Calculated properties

Crystal & Space group & Theory & ε1 at 633 nm & Absorptive part ε2 of the complex permittivity for 633 nm light \\
\hline
ZrTi3 & Pmm2 & DFT-r2SCAN & -0.99 & 32 \\
La2CuAg3 & Fmmm & DFT-r2SCAN & -8.9 & 7.4 \\
Ca2GaSn & P2_1/m & DFT-r2SCAN & 7.0 & 20 \\
CaY2Au3 & P4/mmm & DFT-r2SCAN & -5.6 & 5.2 \\
LaZn2 & Fd-3m & DFT-r2SCAN & -13 & 29 \\
Ca2AgSn2 & P4/mbm & DFT-r2SCAN & -1.5 & 21 \\
Ir2ZnB2 & I4/mmm & DFT-r2SCAN & 9.7 & 11 \\
SrRh6Ge4 & P-6m2 & DFT-r2SCAN & 1.2 & 23 \\